Calculated properties

Calculations on CTe2 [R-3m] with LDA yield an elastic constant C11 of 13.61 GPa, an elastic constant C12 of 11.50 GPa, an elastic constant C13 of 0.35 GPa, an elastic constant C33 of 57.71 GPa and an elastic constant C44 of 2.15 GPa.

With GGA-PBEsol, we obtain for Ti<sub>6</sub>Ga<sub>2</sub>N [Fm-3m] (remark: doubtful: the cell is unstable against strain in DFT) an elastic constant C11 of 139.9 GPa, an elastic constant C12 of 153.8 GPa and an elastic constant C44 of 83.11 GPa.

With r²SCAN, we obtain for CsCl-type RhMn (remark: doubtful) an elastic constant C11 of 275.3 GPa.

With MACE-MPA-0 (machine-learned potential), we obtain for CuNb [Pm-3m] an elastic constant C11 of 103.1 GPa, an elastic constant C12 of 172.9 GPa and an elastic constant C44 of 93.52 GPa.

With r²SCAN, we obtain for NpTe [Pm-3m] (remark: doubtful) an elastic constant C11 of 99.70 GPa, an elastic constant C12 of 86.81 GPa and an elastic constant C44 of -1.79 GPa.

With GGA-PBEsol, we obtain for Sr<sub>2</sub>Cu<sub>2</sub>Al [R-3m] (remark: doubtful: the cell is unstable against strain in DFT) an elastic constant C11 of 87.01 GPa, an elastic constant C12 of 25.68 GPa, an elastic constant C13 of 2.32 GPa, an elastic constant C33 of 42.85 GPa and an elastic constant C44 of -15.45 GPa.

With r²SCAN, we obtain for LiCrTe<sub>2</sub> [R-3m] (remark: doubtful: the cell is unstable against strain in DFT) an elastic constant C11 of 64.03 GPa, an elastic constant C12 of 16.14 GPa, an elastic constant C13 of 16.11 GPa, an elastic constant C33 of 107.5 GPa and an elastic constant C44 of -7.58 GPa.

With MACE-MPA-0 (machine-learned potential), we obtain for VTi2C2 [P63/mmc] an elastic constant C11 of 306.9 GPa, an elastic constant C12 of 89.32 GPa, an elastic constant C13 of 34.12 GPa, an elastic constant C33 of 262.2 GPa and an elastic constant C44 of -113.6 GPa.

With PET-OMat-S (machine-learned potential), we obtain for VCo2Si [Fm-3m] an elastic constant C11 of 218.0 GPa, an elastic constant C12 of 228.5 GPa and an elastic constant C44 of 120.9 GPa.

Calculations on PbSiP<sub>2</sub> [I-42d] with PET-MAD-S 1.6 (machine-learned potential) (remark: doubtful: the cell is unstable against strain in DFT) yield an elastic constant C11 of 124.6 GPa, an elastic constant C12 of 60.13 GPa, an elastic constant C13 of 39.82 GPa, an elastic constant C33 of 51.82 GPa and an elastic constant C44 of 22.17 GPa.

Calculations on Mo6AlSi [P4/mmm] with r²SCAN (remark: doubtful: the cell is unstable against strain in DFT) yield an elastic constant C11 of 198.7 GPa, an elastic constant C12 of 282.6 GPa, an elastic constant C13 of 217.7 GPa, an elastic constant C33 of 271.6 GPa and an elastic constant C44 of 72.86 GPa.

With PET-OMat-S (machine-learned potential), we obtain for LuN2 [Fm-3m] (on the lattice of NpN2) an elastic constant C11 of 83.87 GPa, an elastic constant C12 of 211.8 GPa and an elastic constant C44 of 61.16 GPa.

Calculations on TiAlO3 [R3m, #160] with GGA-PBEsol (remark: doubtful: the cell is unstable against strain in DFT) yield an elastic constant C11 of 248.0 GPa, an elastic constant C12 of 93.48 GPa, an elastic constant C13 of 48.55 GPa, an elastic constant C33 of 269.0 GPa and an elastic constant C44 of -32.29 GPa.

Calculations on LaCoSn6 [P4/mmm] with GGA-PBEsol (remark: doubtful: the cell is unstable against strain in DFT) yield an elastic constant C11 of 47.17 GPa, an elastic constant C12 of 89.55 GPa, an elastic constant C13 of 53.45 GPa, an elastic constant C33 of 79.87 GPa and an elastic constant C44 of -9.91 GPa.

With GGA-PBEsol, we obtain for ScAuS<sub>2</sub> [R-3m] (remark: doubtful: the cell is unstable against strain in DFT) an elastic constant C11 of 148.4 GPa, an elastic constant C12 of 88.60 GPa, an elastic constant C13 of 80.20 GPa, an elastic constant C33 of 103.6 GPa and an elastic constant C44 of -88.39 GPa.

Calculations on Ni<sub>5</sub>Cu<sub>4</sub>In<sub>2</sub>Sb [P3m1] with MACE-MPA-0 (machine-learned potential) yield an elastic constant C11 of 196.6 GPa, an elastic constant C12 of 111.5 GPa, an elastic constant C13 of 80.77 GPa, an elastic constant C33 of 220.4 GPa and an elastic constant C44 of 11.84 GPa.

With EAM (force field), we obtain for AuCu<sub>2</sub>Al<sub>3</sub> [P4/mmm] an elastic constant C11 of 88.90 GPa, an elastic constant C12 of 102.2 GPa, an elastic constant C13 of 87.50 GPa, an elastic constant C33 of 167.9 GPa and an elastic constant C44 of 34.20 GPa.

With GGA-PBEsol, we obtain for ZrAuAg [I4mm] (remark: doubtful: the cell is unstable against strain in DFT) an elastic constant C11 of 156.4 GPa, an elastic constant C12 of 162.3 GPa, an elastic constant C13 of 112.6 GPa, an elastic constant C33 of 249.4 GPa and an elastic constant C44 of 64.75 GPa.

Calculations on NiAu<sub>3</sub>InBi [P3m1] with PET-OMat-S (machine-learned potential) yield an elastic constant C11 of 106.1 GPa, an elastic constant C12 of 120.9 GPa, an elastic constant C13 of 72.67 GPa, an elastic constant C33 of 75.28 GPa and an elastic constant C44 of 11.67 GPa.

Calculations on Sc<sub>3</sub>CoPb<sub>3</sub>Ge<sub>2</sub> [P-62m] (in the Sc<sub>3</sub>CoGa<sub>3</sub>Ge<sub>2</sub> lattice) with PET-OMat-S (machine-learned potential) yield an elastic constant C11 of 201.5 GPa, an elastic constant C12 of 298.0 GPa, an elastic constant C13 of 122.5 GPa, an elastic constant C33 of 219.0 GPa and an elastic constant C44 of 48.93 GPa.

Calculations on WV<sub>4</sub>C<sub>5</sub> [P3m1] with PET-MAD-S 1.6 (machine-learned potential) yield an elastic constant C11 of 306.4 GPa, an elastic constant C12 of 355.0 GPa, an elastic constant C13 of 86.81 GPa, an elastic constant C33 of 311.4 GPa and an elastic constant C44 of 87.38 GPa.

With PET-OMat-S (machine-learned potential), we obtain for YRu<sub>2</sub>Hg<sub>3</sub> [P6/mmm] an elastic constant C11 of -1.19 GPa, an elastic constant C12 of 219.7 GPa, an elastic constant C13 of 86.25 GPa, an elastic constant C33 of 207.1 GPa and an elastic constant C44 of 49.82 GPa.

Calculations on Rb<sub>4</sub>NaInLi<sub>2</sub>Te<sub>4</sub> [I-42m] with PET-OMat-S (machine-learned potential) yield an elastic constant C11 of 27.40 GPa, an elastic constant C12 of 8.20 GPa, an elastic constant C13 of 12.15 GPa, an elastic constant C33 of 22.81 GPa and an elastic constant C44 of 4.55 GPa.

Calculations on Pt<sub>3</sub>PdCo<sub>4</sub> [P4mm] with GGA-PBEsol yield an elastic constant C11 of 451.1 GPa, an elastic constant C12 of 112.3 GPa, an elastic constant C13 of 186.6 GPa, an elastic constant C33 of 333.7 GPa, an elastic constant C44 of 139.1 GPa and a Poisson's ratio (Hill average) of 0.296.